Computed values

Y2NiFeO6 (#14) by r2SCAN+U => electrons per atom (filled shells, Y 4d) 1.2, band centre from the Fermi level (filled shells, Y 4d) -3.77 eV, electrons per atom (filled shells, Ni 3d) 8.1, band centre from the Fermi level (filled shells, Ni 3d) -3.67 eV, electrons per atom (filled shells, Fe 3d) 5.6, band centre from the Fermi level (filled shells, Fe 3d) -6.40 eV